1. CsHSe (R3m, rhombohedral): PBEsol (remark: without LO-TO splitting) highest optical phonon frequency at Γ 2293 cm⁻¹
2. Ag$_3$Te$_2$ (P4mm, tetragonal): SevenNet-0 (machine-learned potential) (remark: without LO-TO splitting) highest optical phonon frequency at Γ 128 cm⁻¹